DFT results

According to DFT (PBEsol), a (001) slab of stishovite (silica) (4.0 Å thick film) (remark: doubtful: it includes the strain energy of another functional's geometry) has a γ_surf of 3.44 J/m2. In the lab, SiO2 (amorphous) shows a mean surface energy of 0.26 J/m² (296 K, total surface energy, anhydrous, heat of solution).